Calculated properties

When orthorhombic Ag3Zr [Pmmn] is calculated with r2SCAN, the average volume per atom is 18.3 Å³/atom.